DFT results

DFT-PBEsol run on trigonal Co3AgCu2 (P3m1), (11-20) face, 7.7 Å thick film finished: surface energy = 1.86 J/m2